crystal	symmetry	method	result
monoclinic MnSb2O6Se	C2/c, #15	r²SCAN+U	largest spin magnetic moment in an atom-centered sphere 4.11 Bohr magnetons; energy by which the best altermagnetic configuration is favored over the best non-altermagnetic one -1.2 meV per magnetic atom
orthorhombic Rh6MnMg5	Cmmm, #65	r2SCAN	largest spin magnetic moment in an atom-centered sphere 3.70 Bohr magnetons